Simulation summary

Calculations on Sr2Ca2Bi2S (space group I4/mmm) with HSE06 yield a calculated minimum direct band gap of 1.191 eV. Calculations on Sr2RuAlO6 (space group Fm-3m) (+0.5% biaxial strain in the (001) plane) with HSE06 (remark: not the ground state) yield a minimum optical phonon frequency ω_min at the Γ point (imaginary modes negative) of 16.62 cm⁻¹. Calculations on MgCd2ZnS2O2 (space group Pm) with PBEsol (remark: doubtful) yield a static dielectric constant κ of 10. Calculations on CsKGa2S4 (space group I422) with PET-OMAD-S (machine-learned potential) yield a Voigt–Reuss–Hill shear modulus of 14.98 GPa, a VRH-averaged elastic modulus E of 38.03 GPa, a highest Γ-point phonon frequency of the simulation cell of 366.3 cm⁻¹, a ΔH_mix relative to KGaS2 (I4/mcm) and CsGaS2 (I4/mcm) of 8.181 meV/atom, a Poisson's ratio (Hill) of 0.270 and a speed of sound (longitudinal, polycrystalline) of 3.606 km/s. Calculations on L12 Ni3Al ([001] axis strained by +2%, remaining dimensions unchanged) with HSE06 (remark: without LO-TO splitting) yield a maximum zone-center phonon frequency (no LO-TO splitting) of 323 cm⁻¹. With vdW-DF2, we obtain for LiCu3 (space group Pm-3m) a volume of 13 Å^3/atom. With r2SCAN, we obtain for Ba2AlNbO6 (space group Fm-3m) (remark: doubtful) a hole eff. mass (directional harmonic avg.) of 1.231 m_e. Calculations on YAuZnIn (space group F-43m) (keeping the ScAuZnIn lattice) with r2SCAN+rVV10 yield a density of states N(E) averaged over approximately E_F ± 0.2 eV of 0.257 states/eV per atom and an average Fermi velocity of 10.33 10⁵ m/s.